- W-Ag compound W7Ag (Cmmm): EAM (force field) (remark: without LO-TO splitting) highest zone-center phonon 234 cm-1